compound; symmetry; system; theory; result
monoclinic RuPt4Ni3Si4; Pm; -; vdW-DF-C09; density of states within about 0.4 eV of the Fermi level 0.336 states/eV per atom
cubic TaS2; Pa-3; -; rVV10; "density of states within about 0.4 eV of the Fermi level 0.949 states/eV per atom; energy relative to the P42/mnm structure 244.7 meV/atom"
triclinic V3Se4; P-1; +0.75% [001] uniaxial strain; DFT (PBEsol); "density of states within about 0.4 eV of the Fermi level 0.642 states/eV per atom; largest spin moment on one atom 1.562 μB; energy relative to the unstrained cell 0.497 meV/atom; uniaxial stress, positive in tension 1.113 GPa"
rhombohedral Al2B5N4As3; R3m; -; rev-vdW-DF2; density of states within about 0.4 eV of the Fermi level 0.120 states/eV per atom